Calculated properties

| crystal | system | functional | greatest force pulling the N back [eV/Å] | rise of the N at the greatest force [Å] | angle of its flight from the normal (as the N comes clear) [degrees] | kinetic energy of its lateral motion (as the N comes clear) [eV] | kinetic energy of the slab (as the N comes clear) [eV] | largest displacement in the slab (as the N comes clear) [Å] |
|---|---|---|---|---|---|---|---|---|
| uncovered NbN(100) substrate | recoil ejection of N from the surface, kick along the outward normal to the N atom, which has 5 N-Nb bonds to the surface and is outermost, 0.78 nm² cell at 0 K, one trajectory after a recoil of 7.93 eV | r2SCAN molecular dynamics | 4.78 | 1.42 | 0 | 0.00 | 0.09 | 0.16 |